Calculated properties

## C13H11BrN2O in P-1, No. 2
r2SCAN+rVV10 results
elastic constant (C44): 4.3 GPa
elastic constant (C55): 3.5 GPa
elastic constant (C66): 7.2 GPa
elastic constant (C14): 0.5 GPa
elastic constant (C15): 1.1 GPa
elastic constant (C16): -0.4 GPa

## Co3Pd5 in P4/mmm
r2SCAN results
reflectance (450 nm): 62 %
reflectance (550 nm): 67 %
reflectance (633 nm): 68 %
reflectance (650 nm): 69 %